- Sn$_{2}$Ge$_{11}$Si$_{3}$ (space group Pm), neutral Ge-site vacancy (site 2 of 11), 32 atoms per supercell: PBEsol (remark: doubtful: a label or description may not fit the structure that was computed) calculated energy separation between the highest filled and lowest empty states 0.000 eV